DFT (r2SCAN) run on orthorhombic NiFeB in Ima2 finished: volume = 8.9 Å³ per atom